[MEAM (force field)] CoNi2Al3(110) surface [P4/mmm, tetragonal], 4.0 Å thick: surface energy = 1.45 J m-2
[PW91] LiAg [P63/mmc], (10-10) surface, 7.6 Å film: surface energy = 0.77 J m-2
[PBEsol] copper(II) selenide(10-10) surface [P63/mmc, hexagonal], 6.7 Å thick: surface energy = 0.66 J m-2
[PBEsol] Ru2Cu3Al5(110) surface [C2/m, monoclinic], 7.9 Å thick: surface energy = 1.92 J m-2
[SevenNet-l3i5 (machine-learned potential)] alpha-cadmium sulfate(100) surface, 9.8 Å thick: surface energy = 0.32 J m-2
[SevenNet-l3i5 (machine-learned potential)] Al3P2As(11-20) surface [P3m1, trigonal], 9.8 Å thick: surface energy = 0.79 J m-2
[AM05] B20 manganese monosilicide(001) surface, 8.9 Å thick (remark: doubtful: it includes the strain energy of another functional's geometry): surface energy = 2.64 J m-2
[PBE] Zr5CN4(110) surface [I4/mmm, tetragonal], 9.2 Å thick: surface energy = 1.39 J m-2